* AlH(CH3)2Cl* → Al(CH3)2Cl* + H* on Al/Cu-terminated θ-CuAl2(101): harmonic transition-state theory on RPBE//rev-vdW-DF2 (remark: a bond is so stretched that an adsorbate may be little more than its pieces; no saddle was found on the path) log10(kf/s⁻¹) at 200 °C 9.7, log10(kf/s⁻¹) at 300 °C 10.4, log10(kf/s⁻¹) at 400 °C 10.9
* F-terminated Si0.5Ge0.5(100)-(2×1) with one F per dimer atom, etch step (*Ge)(*Si)SiF2 + F2(g) → (*Ge)SiF3 + *SiF (F2 breaking the Si-Si back bond; once the site has reacted with 1 F2), at the Si that starts bonded to F at 1.59, F at 1.59, Si at 2.34 and Ge at 2.38 Å, whose 2.34 Å bond breaks, 1.22 nm² cell: HSE06-D3(BJ)//r2SCAN+rVV10 (remark: its k-points omit Γ, so the gap may be too wide; one random arrangement of the alloy) theoretical electronic band gap of the thin slab prior to the step, with surface states included 1.90 eV, vacuum-referenced highest occupied eigenvalue of the slab prior to the step -7.38 eV, lowest unoccupied level of the slab relative to the vacuum level before reaction -5.48 eV, theoretical thin-slab band gap including surface states after the reaction step and removal of any gaseous product 2.07 eV, vacuum-referenced energy of the slab's highest occupied state after reaction and desorption of any volatile product -7.44 eV, slab LUMO energy vs. vacuum after reaction, with any gas-phase product removed -5.38 eV
* ordered ZnSe0.25S0.75 [No. 215], interstitial F, an ordered alloy, in the growth that favours it most, with chemical potentials relative to the elements of -3.05 eV for F: r2SCAN with HSE06 band edges (remark: a lower state may be missing; not checked against measurements) defect formation energy at the valence band maximum (q = +1) 1.57 eV, defect formation energy at the valence band maximum (q = -1) 2.25 eV, defect formation enthalpy with the Fermi energy at midgap 0.73 eV
* SiH2Cl adsorbed on Si-terminated CoSi2(111) precovered with 2.7 Me-amd per nm², 1.49 nm² cell, Me-amd: N,N'-dimethylacetamidinate: rev-vdW-DF2 (remark: this method missed its lab check on clean surfaces; the layer has a lower arrangement that the search missed; the clean surface's cell may differ in width) adsorption energy penalty vs. the clean surface (positive = weaker binding) -0.45 eV
* CH3OH(ads) → CH3(ads) + OH(ads) on Ir(111) at an acac precoverage of 1.9 nm⁻², 1.61 nm² cell, acac: acetylacetonate: harmonic transition-state theory on RPBE//rev-vdW-DF2 (remark: the barrier may be too high, as the path starts above the reactants' lowest state; only an estimate, as no saddle converged) log₁₀(k_−1/s⁻¹), reverse step, per site with θ = 1 for each reacting adsorbate, T = 300 °C -7.9, log10(sr) at 300 °C, with sr the reactive sticking coefficient without blocking by the layer -23.2
* amorphous phase of La2Si2O7, reaction Si-O + H2S → Si-SH + H-O of one molecule with one Si-O bond, at one 1.61 Å bond picked for a low transition state, with the attacked Si bonded to 4 O, and the leaving O to 1 Si and 2 La at angles of 99° and 109° to the bond, at the transition state: r2SCAN+rVV10 (remark: a learned potential made the glass; other bonds change too; the attacked bond doesn't fully break) magnitude of the imaginary frequency with all other glass atoms fixed 1002 cm⁻¹, Si–O distance for the scissile bond (attacked to departing atom) 1.64 Å, Si–S distance (attacked atom to the molecule's S) 2.81 Å, d(S_molecule–H_transferred) 1.61 Å, internuclear distance r from the migrating H to the leaving-group O 1.33 Å
* HfZrO4 [Pc], W on Hf's site next to interstitial H, net spin 2 μB at charge +1 and 1 μB at charge 0, in a metastable form at charge +1: r2SCAN (remark: a lower electronic state was found; one vibration describes it poorly; from an extrapolated curve; such values missed their lab check) HR factor, q = 0, starting at the q = +1 geometry 28
* the first transition state in the aqueous cleavage of the Ge-O bond of Ge(OH)3-OSiH3 (a cluster model of SiGe's oxide) by HF, 2 further explicit waters, etchant at 1 mol/L, associative path; at this point: Ge-F forms and H transfer: ωB97M-V/SMD//B3LYP-D4 Ge-O Wiberg bond order (bond to the leaving group) 0.69, q_IAO(central Ge) 1.77 e, charge of the departing O atom in the intrinsic atomic orbital basis -0.99 e, Wiberg bond order (WBO) of the forming germanium–fluorine bond 0.15
* cubic BN (F-43m) with O on 3.12% of the N sites (2.7×10²¹ cm⁻³), periodic array of neutral dopants, at the undoped r2SCAN lattice, no spin-orbit coupling: TASK on r2SCAN geometries (remark: not checked against measurements) penetration of the Fermi level into the conduction band of the impurity-free host with as many electrons in a uniform positive background 0.790 eV
* diffusion of subsurface H toward the Si/Ti-terminated Ti5Si3(0001) surface, 2.1 H atoms/nm², from its most stable site 2.15 to 4.3 Å deep to that up to 2.15 Å deep: r2SCAN+rVV10 on rescaled rev-vdW-DF2 geometries (remark: not checked against measurements; the slab may have a lower magnetic state) energy barrier for the entire pathway, neglecting zero-point vibrational energy 0.45 eV
* monoclinic-phase HfO2(010) between two Pt(111) electrodes, Pt atom (bonded to 1 C at 1.98 Å, 6 Pt at 2.70 to 3.08 Å and 1 Hf at 3.06 Å; bonded to the added C; 0.3 Å outside the electrode's outer plane) at C on O's site (1.3 Å outside the electrode's outer plane) in a stack: r2SCAN ΔSCF (remark: atoms' shifts narrowly missed their lab check; one small model of the interface; atoms move off their sites) Pt 4f core-level shift relative to the same atom in the defect-free structure 0.33 eV
* wurtzite gallium nitride, Sc dopant on a Ga site complexed with a Ca dopant on a Ga site, charge 0, spin 1/2, about C1 symmetry, nucleus: Ca with 4 N at 2.19 to 2.25 Å, part of the defect, 2.25 Å from the atom with the most spin: PBEsol on HSE06 geometries (remark: the isotropic part lacks core polarization) ⁴³Ca Fermi contact coupling 3.81 MHz, anisotropic ⁴³Ca hyperfine constant b (A∥ = a + 2b) -5.04 MHz
* Re on Pd's site in amorphous Pd80Si20, mean over sites: PBEsol on r2SCAN geometries (remark: the same calculation in r2SCAN missed its lab check; a learned potential made the glass; some hops differ from the host atom's; only 1 site gave a value; sites were chosen for an easy hop of the host's atom) vacancy-assisted diffusion activation energy measured from the Pd self-diffusion value (difference of migration barriers, less the binding to the vacancy) 0.37 eV
* iridium monosilicide [No. 62], phosphorus trapped by the silicon vacancy, P next to 6 Ir and 2 Si, including the vacancy's formation, P taken from PH3 with release of H2, removed Si referred to the pure element: RPBE on rescaled r2SCAN geometries (remark: not checked against measurements) dissolution energy neglecting zero-point vibrations 0.51 eV, energy of solution corrected for zero-point vibrations using r2SCAN frequencies 0.34 eV
* GaAs [F-43m], Ni on Ga's site at the As core of the 30° Shockley partial, Burgers vector 1/6⟨112⟩, line along ⟨110⟩, glide plane (111), core structure: glide set, with its core atoms paired along the line, one defect per 16.0 Å of line: r2SCAN dNN(Ni), bulk, q = -1 2.35 Å, Löwdin charge of Ni in the bulk, charge state -1 0.81 e, Hirshfeld magnetic moment of Ni in the bulk in charge state -1 1.25 μB
* bond-breaking step MoO2I2* → MoOI2* + O* on zinc-precovered molybdenum (110), 14.3 Zn nm⁻², 1.12 nm² cell: harmonic transition-state theory on r2SCAN+rVV10//rev-vdW-DF2 (remark: the same calculation in rev-vdW-DF2 missed its lab check on clean surfaces' barriers; DFT didn't follow the whole path; may be too fast, as any rise to the separated fragments isn't counted) log10 of the probability of reaction per surface impingement from the gas at 300 °C 0.0